Simulation summary

Calculations on InPdAg2Au (No. 160) (-2.4% (0001) biaxial strain) with LDA yield a density of electronic states g(E) within roughly 0.2 eV on either side of the Fermi level of 0.309 states/eV per atom.
Calculations on NiMnP (No. 189) (-1.6% (11-20) biaxial strain) with PBE yield a density of electronic states g(E) within roughly 0.2 eV on either side of the Fermi level of 0.622 states/eV per atom, a spin polarisation of the electronic states near the Fermi level of -62.48 % and a maximum spin magnetic moment on a single atom of 2.534 μ_B.